DFT results

* parallel bilayer of CdI2-type ZnBr2 on HfSe2 with its upper layer shifted 5/12 of the cell's long diagonal from AbC CaB stacking, strain-matched to a common lattice, stacking letters run upward with anion sites capitalized, AbC AbC falls at 1/3: r²SCAN+rVV10 (remark: not checked against measurements) stacking energy relative to AbC AbC 8.26 meV per unit cell, spacing of the atomic planes bounding the van der Waals gap 3.276 Å, dipole potential step (upper vacuum relative to lower vacuum) 91.2 mV
* amorphous gallium zinc oxide with an atomic Ga:Zn ratio of 2:1, H atom (of a hydroxyl; nearest O at 0.966 and 2.51 Å; its O has Ga at 1.93 Å (which has 4 O), Ga at 2.15 Å (6 O)) at interstitial H (charge -1; as a hydroxyl; nearest metals Ga at 2.5 Å, Ga at 2.7 Å, Ga at 3.1 Å, Ga at 3.3 Å and Ga at 3.3 Å): LAK on r²SCAN geometries (remark: such values missed their lab check, which had only other elements; a learned potential made the glass; metals trap two of the electrons; includes a lasting rearrangement of the glass) quadrupolar coupling C_Q(²H) 0.304 MHz, asymmetry parameter of the nuclear quadrupole interaction 0.05
* reaction Al(C2H5)2(hfac)* → Al(C2H5)(hfac)* + C2H5* on Al/Cu-terminated θ-CuAl2(101), hfac: hexafluoroacetylacetonate: optB88-vdW//rev-vdW-DF2 (remark: this method puts whole depositions too far uphill) ΔE_rxn (species adsorbed separately) -0.40 eV
* CH2CC adsorbed on Al-terminated Ni2Al3(10-11): RPBE//rev-vdW-DF2 (remark: the same calculation in rev-vdW-DF2 missed its lab check) formation energy relative to CH₄(g) and H₂(g) 4.31 eV
* the reactant complex of the gas-phase ligand exchange WH2Cl4 + AlH3 → WH3Cl3 + AlH2Cl, singlet: ωB97X-D3(BJ) ΔS(298 K, 1 bar) relative to separated reactants -156.2 J/(mol K), W–Al bond length (additional bond between the reactants) 2.76 Å, W–Al Mayer BO (additional inter-reactant bond) 0.44, H–Al bond length (additional bond between the reactants) 1.76 Å, H–Al Mayer BO (additional inter-reactant bond) 0.31, net charge of the first reactant fragment from Hirshfeld population analysis -0.09 e
* Pt(PF₃)₃_ads on platinum (111): optB88-vdW//rev-vdW-DF2 (remark: the same calculation in rev-vdW-DF2 missed its lab check; some starts fell apart, so it may be short-lived) formation energy referenced to solid Pt and gas-phase HF, PH₃ and H₂ -7.83 eV
* amorphous indium zinc oxide with an atomic In:Zn ratio of 1:3, Zn atom (bonded to 4 O; 3.32 Å from the defect) at interstitial H (charge +1; as a hydroxyl; nearest metals Zn at 2.4 Å, Zn at 2.5 Å, Zn at 2.7 Å, In at 2.8 Å and Zn at 3.0 Å): r2SCAN (remark: such values missed their lab check; a learned potential made the glass) ⁶⁷Zn quadrupolar coupling constant C_Q -11.7 MHz, asymmetry parameter of the nuclear quadrupole interaction 0.84
* clean Pd(111) surface, surface Pd atom (bonded to 9 Pd, and to Mg of the adsorbate; level with the adsorbate-free surface's top heavy atom; one of 3 alike) beside reacted MgCp2 (split into C5H5Mg (on Pd) and C5H5 (on Pd)), at a coverage of 0.95/nm²: r²SCAN+rVV10 (remark: other products may be lower) min. Pd-Pd bond distance 2.72 Å, Pd-Pd bond length (max) 2.80 Å, Pd–Mg bond length to the adsorbate 2.62 Å
* (1̄11) surface of monoclinic HfO₂, hydroxylated with 2.3 terminal and 2.3 bridging OH per nm², reaction O-H* + SnCl4 → O-SnCl3* + HCl (first ligand exchange), simulation cell of area 1.31 nm²: r²SCAN+rVV10 length of the new tin–oxygen bond in the reaction product 2.08 Å
* a shorted capacitor of polar (Pca21) Hf0.5Zr0.5O2 (001) between Ru(0001) electrodes, 8 cation planes thick, ordered alloy, hcp Ru strained to fit the film, abrupt single-domain model, polarization counted from cubic fluorite, polarized from bottom to top, with one O moved from the film's outermost layer into the electrode at the top interface, one per 79 Å², neutral cell: LDA on r²SCAN+rVV10 geometries (remark: the same calculation in r2SCAN+rVV10 missed its lab check; the electrode is strained by up to 5.9%) E(O moved into electrode) − E(O on its original site) 3.27 eV
* reaction TaH3Cp2(g) + 2 SiH3CH3(g) → TaSi2(s) + 2 CpH(g) + 2/3 CH3CCH(g) + 31/6 H2(g): r²SCAN+rVV10//rev-vdW-DF2 (remark: this method missed its lab check, putting depositions too far uphill) ΔEel for the reaction 2.60 eV, free energy of reaction, ΔGr, at 200 °C and a partial pressure of 1 bar for each gas -0.61 eV, free energy of reaction, ΔGr, at 300 °C and a partial pressure of 1 bar for each gas -1.20 eV, free energy of reaction, ΔGr, at 400 °C and a partial pressure of 1 bar for each gas -1.79 eV
* amorphous gallium zinc oxide with an atomic Ga:Zn ratio of 1:5, O atom (bonded to 1 Ga and 2 Zn; 2.10 Å from the defect) at interstitial H (charge -1; as a hydroxyl; nearest metals Zn at 2.3 Å, Zn at 2.5 Å, Zn at 2.8 Å, Zn at 3.0 Å and Zn at 3.4 Å): r2SCAN (remark: such values missed their lab check; a learned potential made the glass; metals trap two of the electrons, and in HSE06 such forms are almost never as stable as charge +1; includes a lasting rearrangement of the glass) ¹⁷O quadrupole coupling C_Q (eQV_zz/h) 4.67 MHz, asymmetry parameter of the nuclear quadrupole interaction 0.87
* single F adatom on clean InAs(110): HSE06+D3(BJ)//r²SCAN+rVV10 (remark: not checked against measurements) adsorption energy relative to the free atom (negative = bound) -3.201 eV
* bare, unpassivated (001) surface of the C54 polymorph of TiSi₂, surface Ti atom (bonded to 8 Si, and to C of the adsorbate; 0.1 Å below the adsorbate-free surface's top heavy atom; one of 2 alike) beside intact adsorbed CF, at a coverage of 0.64/nm²: r²SCAN ΔSCF on r²SCAN+rVV10 geometries (remark: its lab check passed, but had no case like this; the thin slab distorts; the surface is metastable, as it has a lower form; at best metastable, as a reacted form is lower) ΔBE(Ti 2p3/2) vs. the substrate peak 0.43 eV, initial-state contribution to the Ti 2p3/2 core-level shift relative to the substrate peak 0.73 eV, final-state contribution to the Ti 2p3/2 core-level shift relative to the substrate peak -0.30 eV
* amorphous Al₂O₃ with no surface termination, one impact of a neutral 50 eV Ar atom, normal incidence, impact line 0.79 Å from an O atom 0.6 Å below the top and 0.88 Å from an Al atom 1.2 Å below the top, slab at 0 K: r²SCAN molecular dynamics (remark: not checked against measurements; one trajectory, not a mean; a learned potential made the glass) reflected Ar kinetic energy 2.16 eV, energy ratio E1/E0 of the scattered Ar projectile 4.3 %, polar exit angle θf of scattered Ar, measured from the normal 38 deg, deflection angle of the reflected Ar from its incoming direction 142 deg
* low-density a-InGaZnO₄ model with ρ = 5.24 g·cm⁻³, Ga atom (bonded to 4 O; 2.85 Å from the defect) at an O vacancy with one H 2.8 Å away (charge -1; as H on metal; the missing O was bonded to 2 Ga and 2 Zn; the metals nearest to the vacant site are Ga at 1.5 Å, Ga at 1.6 Å, Zn at 2.5 Å, Zn at 2.8 Å and Ga at 3.6 Å): LAK on r²SCAN geometries (remark: such values missed their lab check; a learned potential made the glass; metals trap two of the electrons, and in HSE06 such forms are almost never as stable as charge +1; the sign means little, as η is near 1) ⁷¹Ga QCC (C_Q) 15.9 MHz